{"compound": "MgGa₂GeN₄", "space_group": "Pmm2, no. 25", "system": "fixed MgGa₂SnN₄ cell", "method": "mBJ", "theoretical band gap [eV]": 1.79}
{"compound": "RhCu5", "space_group": "P2/m", "method": "optB88-vdW+SOC", "DOS within ~0.2 eV of E_F [states/eV per atom]": 0.565, "largest on-site spin moment [Bohr magnetons]": 0.084, "maximum on-site orbital magnetic moment (absolute value) [Bohr magnetons]": 0.015}
{"compound": "C2H6Cd", "space_group": "P21/c", "system": "at 2 GPa", "method": "rVV10", "remark": "without LO-TO splitting", "top zone-centre optical mode [cm-1]": 3087}
{"compound": "D022 TiAl₃", "space_group": "I4/mmm, no. 139", "method": "r2SCAN meta-GGA", "mean atomic volume [Å3/atom]": 15.6}
{"compound": "Br", "space_group": "I4/mmm", "method": "GW (G₀W₀@PBE)", "remark": "doubtful: the k-mesh, or the interpolation on it, may be too coarse", "DOS within ~0.2 eV of E_F [states/eV per atom]": 0.325, "average electron speed at the Fermi level [10⁵ m/s]": 16.75}
{"compound": "Ga₇AlN₄P₄", "space_group": "P3m1, no. 156", "system": "shear strain of +3.38% between the [0001] and [11-20] directions", "method": "r2SCAN meta-GGA", "avg. NN distance r_NN [angstrom]": 2.082}
{"compound": "In₂Al₂PAs₃", "space_group": "Cmmm, no. 65", "method": "r2SCAN+rVV10", "remark": "doubtful", "589 nm extinction coefficient": 1.159}
{"compound": "Pb₄SbBr₅", "space_group": "C2/m, no. 12", "method": "DFT (PBEsol)", "remark": "without LO-TO splitting", "top zone-centre optical mode [cm-1]": 132}
{"compound": "Ga₆N₄PAs", "space_group": "P3m1, no. 156", "method": "N12", "Hill-averaged shear modulus G_H [GPa]": 66.20, "Young's modulus (Voigt–Reuss–Hill average) [GPa]": 168.3, "elastic stiffness coefficient c11 [GPa]": 216.2, "elastic stiffness coefficient c12 [GPa]": 66.42, "elastic stiffness coefficient c13 [GPa]": 69.07, "elastic stiffness coefficient c33 [GPa]": 269.6}
{"compound": "TlInB2O6", "space_group": "R-3", "method": "r2SCAN meta-GGA", "hole effective mass (harmonic mean over directions) [m_e]": 1.486}
{"compound": "Pd7Ge2Si2", "space_group": "P3m1", "method": "LAK", "DOS within ~0.4 eV of E_F [states/eV per atom]": 0.308}
{"compound": "Hf₄WN₄", "space_group": "I4/m, no. 87", "method": "HSE12s", "theoretical band gap [eV]": 0.00}
{"compound": "Bi₂InO₄F", "space_group": "C2/m, no. 12", "system": "under biaxial strain of +1.6% in the (001) plane, other dimensions fixed", "method": "PBEsol+D3(BJ)", "strain energy [meV per atom]": 6.127, "average in-plane stress (σ_xx + σ_yy)/2 (tensile > 0) [GPa]": 4.252}
{"compound": "Pu₃Sn", "space_group": "P4mm, no. 99", "system": "+1.5% (100) biaxial strain", "method": "r2SCAN meta-GGA", "net spin moment [μB per atom]": 0.00}
{"compound": "SnMnS₃", "space_group": "P2₁/m, no. 11", "system": "fixed CoMnS₃ cell", "method": "DFT (PBEsol)", "DOS within ~0.2 eV of E_F [states/eV per atom]": 0.433, "near-E_F spin polarization [%]": -21.63, "largest on-site spin moment [Bohr magnetons]": 0.399}
{"compound": "Ga₅SiTe₄", "space_group": "I4/m, no. 87", "method": "HSE06 hybrid DFT", "ΔH_f [eV per atom]": -0.13}